Simulation summary

## [La(SO<sub>4</sub>)(H<sub>2</sub>O)<sub>8</sub>]+ in water, capped square antiprismatic, singlet, ligand bound by 1 sulfuryl O; ligand, in any protonation state: sulfate
ωB97M-V/SMD//B3LYP-D4 with no outer waters results
Wiberg bond order from lanthanum to the ligand's sulfuryl O: 0.28
WBI_min(La–OH2): 0.23
largest Wiberg index between lanthanum and any aqua ligand: 0.27